Computed values

Formula & Symmetry & System & Method & Remark & Result \\
\hline
ZrIr$_{2}$Co & C2/m & - & PET-OMat-S (machine-learned potential) & - & volume 15 Å³ per atom \\
CaAg$_{2}$SiSe$_{4}$ & I$\bar{4}$2m & - & DFT-r2SCAN & - & formation energy -0.8 eV per atom \\
Ti$_{3}$TeO$_{5}$ & P31m & - & SCAN+rVV10 & doubtful & mean electron effective mass 2.41 electron masses \\
ordered Sr$_{0.25}$Ca$_{0.75}$Ge & Cm & -1% uniaxial deformation along [100] & DFT-r2SCAN & - & longest distance from Ge to its first shell of neighbours 2.616 Å; mean transverse strain 0.209 % \\